DFT results

* γ-Nb4N3 (I4/mmm), Co substituting for Nb (4-fold site), 25% Co: LDA (VWN) density of electronic states g(E) within roughly 0.4 eV on either side of the Fermi level 0.709 states/eV per atom